First-principles data

C20H24Br2N8O6S2 (space group P-1) by r²SCAN+rVV10 -> valence-band separation E_v1 − E_v2 0.31 eV